Calculated properties

At the r2SCAN meta-GGA level, Ga3Al3P4As2 (Pmm2) shows a hole effective mass (harmonic mean over directions) of 0.275 mₑ.
At the GFN1-xTB (tight binding) level, ordered Ge0.5Si2.5N4 (Pm, monoclinic) (-2% (001) biaxial strain) shows a hole effective mass (harmonic mean over directions) of 1.923 mₑ, a strain-induced change in total energy of 9.485 meV atom⁻¹ and a half-trace of the in-plane stress tensor (compression negative) of -6.670 GPa.
At the GGA-PBE level, Ta2CaLi2O7 (I4/mmm, tetragonal) shows a hole effective mass (harmonic mean over directions) of 1.597 mₑ.
At the GGA-PBE level, Cu5AgI6 (Pm, monoclinic) ([010] axis strained uniaxially by +1.5%) shows a hole effective mass (harmonic mean over directions) of 0.438 mₑ, a strain-induced change in total energy of 0.726 meV atom⁻¹ and a uniaxial stress (tension positive) of 0.542 GPa.